Calculated properties

Task: estimate the r2SCAN result for sodium hexafluorophosphate in Fm-3m.
Answer: net magnetization 0.00 μ_B/atom

Q: What does mBJ give for ZnIr2Se4 in Fd-3m?
A: The theoretical Eg^dir − Eg (mBJ) is 0.03 eV.

Q: What does a learned potential, harmonic, on a structure that the potential relaxed and DFT didn't give for Ni6Si2B in P-62m?
A: The wavenumber of the lowest-lying q = 0 optical phonon computed with an ML potential (negative for an unstable mode) is 158 cm⁻¹, the ML-potential frequency of the top Gamma-point phonon excluding the LO shift is 584 cm⁻¹, the lowest phonon frequency at cell-doubling wavevectors from a machine-learning potential (negative if imaginary) is 20 cm⁻¹, the wavenumber of the largest imaginary mode from a machine-learned force field (written as negative, 0 if absent) is 0 cm⁻¹, the highest phonon wavenumber calculated with a machine-learning force field is 647 cm⁻¹ and the first moment of the normalised phonon DOS from a machine-learned potential is 259 cm⁻¹.

Q: What does PBEsol give for Si: the Si(001) surface with 1 C and 2 H added, and 2 Si removed, structure 2ed4ce?
A: The ΔE vs. initial structure is 0.18 eV.

Q: What does HSE06 give for Ho2CF2 in P-3m1 (remark: 4f levels left out)?
A: The theoretical smallest direct band-gap energy Eg,dir is 2.13 eV.

Task: estimate the r2SCAN result for Sr2Be2TiO6 in R-3m.
Answer: formation energy from the elements -3.12 eV atom⁻¹

Task: estimate the r2SCAN result for M'-yttrium orthotantalate in P2/c.
Answer: stabilization energy due to electron self-trapping 0.49 eV, electron polaron level depth (E_CBM − ε_pol) 1.39 eV and Ta-centered electron polaron level depth 1.39 eV

Task: estimate the HSE (33% exact exchange) with charged-cell correction result for GaP, doped with 10^16.97 cm⁻³ Zn, grown at 800 °C with anion share 0.75 and 10^−1 bar of hydrogen, annealed at 475 °C.
Answer: acceptor transition level relative to the VBM 0.0474 eV

Task: estimate the r2SCAN result for LaBN2 in R-3c.
Answer: density 5.66 g/cm³, energy above the convex hull of competing phases 16 meV atom⁻¹ and E_coh 6.47 eV atom⁻¹

Task: estimate the r2SCAN result for Hg2AsCl2 in C2/m.
Answer: net magnetization 0.00 μ_B/atom

Q: What does PBE give for Li2BaLaGe3 in Cmcm?
A: The mean atomic volume is 24.1 Å3/atom.

Q: What does PBEsol give for silicon (111) grafted with CF3 (remark: counted from the hydrogen-terminated face)?
A: The change in surface stress is -5.78 N/m.

Task: estimate the r2SCAN result for lutetium orthoaluminate in R3c.
Answer: mean atomic volume 10.0 Å3/atom

Q: What does r2SCAN give for Zr5Sn2Si in Cmcm?
A: The formation energy from the elements is -0.71 eV atom⁻¹.

Q: What does r2SCAN give for KBaCa2Sb2F in Cmcm?
A: The mean atomic volume is 31.0 Å3/atom.

Task: estimate the r²SCAN+rVV10 result for MnBrCl in C2/m.
Answer: density 3.83 g/cm³ and energy above the convex hull of competing phases 3 meV atom⁻¹